Ag2InGaO4 in No. 164
functional: strained cells' levels (r2SCAN, without spin-orbit coupling)
holes' deformation potential: 3.6 eV

TmCuTe2 in No. 166, temperature: 300, grain: 20, mass of: Cu, mass: 109.0
functional: Boltzmann equation in the hybrid HSE06, with Cu's mass set to 109
mean lattice thermal conductivity in grains of 20 nm at 300 K by the Boltzmann equation in HSE06, with one element's mass changed: 0.90 W/(m K)

InAsS3 in Cmc21
functional: HSE06+D3
formation energy: -0.41 eV/atom

FeIr7 in No. 225
functional: r2SCAN
density: 20.73 g/cm³
energy above competing phases: -16 meV/atom
cohesive energy: 6.86 eV/atom
states at Fermi level: 0.61 per eV per atom

Rh6Sn3B2Bi2 in No. 189
functional: the Boltzmann equation for a metal (r2SCAN, scaled by Ziman's formula, with PBEsol's spin-orbit correction)
phonon-limited resistivity at 77 K by Ziman's formula in r2SCAN, with any correction for spin-orbit coupling: 10.27 μΩ cm

Sr2SbH in No. 129
functional: r2SCAN+rVV10
formation energy: -1.09 eV/atom

ilmenite-type CaPbO3 in R-3
functional: r2SCAN+U
strongest Raman line above 50 cm⁻¹: 553 cm⁻¹
scattering efficiency of the strongest Raman line above 50 cm⁻¹: 934.6 10⁻⁹ per cm and steradian
scattering efficiency of all the Raman lines above 50 cm⁻¹, longitudinal ones aside: 1554.0 10⁻⁹ per cm and steradian
share of the strongest Raman line in the spectrum's area: 60 %
highest vibration at Γ, without the longitudinal shift: 553 cm⁻¹

Pt7Au2 in No. 162
functional: r2SCAN+rVV10, with independent particles
film's extinction coefficient k at 193 nm: 1.20
film's refractive index n at 193 nm: 1.62

In2SnTe in I-42d
functional: r2SCAN
free path beyond which half of the heat is carried at 300 K by the Boltzmann equation in r2SCAN: 91.0 nm
share of the heat-carrying phonons' scattering that is by four-phonon collisions at 300 K by the Boltzmann equation in r2SCAN: 19.3 %

Ag2O3 in No. 43
functional: r2SCAN
bulk modulus: 95 GPa

ScTa2O6 in No. 150
functional: r2SCAN
formation energy: -3.18 eV/atom

LaMgSnH in P4/nmm
functional: r2SCAN
bulk modulus: 60 GPa

Ag2GaTe3 in No. 44
functional: r2SCAN+rVV10
formation energy: -0.17 eV/atom

Mn4FeAl5 in No. 123
functional: r2SCAN
formation energy: -0.30 eV/atom

Fe9O10 in No. 2
functional: r2SCAN+U, Reuss's bound at 300 K
Reuss bulk modulus at 300 K by r2SCAN+U: 155.6 GPa

MgScAlO4 in No. 11
functional: DD-r2SCANH
excess of the least direct gap over the band gap by DD-r2SCANH: 0.00 eV

Zr5Sn3N in No. 193
functional: r2SCAN
shear modulus: 75 GPa
Young's modulus: 188 GPa

PaPt2Al (10-16) in No. 194
functional: r2SCAN
surface energy: 1.80 J/m2

Ti2TaC in C2/m
functional: r2SCAN
shear modulus: 47 GPa
Young's modulus: 129 GPa

Sr2LuRuO6 double perovskite
functional: HSE06, on the structure from r2SCAN, of the electrons alone, at long wavelengths
birefringence: 0.014
refractive index: 2.219

CdCN2 in No. 166
functional: evGW0
theoretical band gap: 4.30 eV

GdRuSn in P-62m
functional: r2SCAN
formation energy: -0.52 eV/atom

BiSc3S6 in No. 43
functional: r2SCAN+rVV10
volume: 22.6 Å³/atom

Sr2CaRh in No. 62, spin-orbit: if heavy
functional: r2SCAN with the coupling to phonons
Sommerfeld coefficient γ in r2SCAN, with any correction for spin-orbit coupling: 5.28 mJ/(mol K²)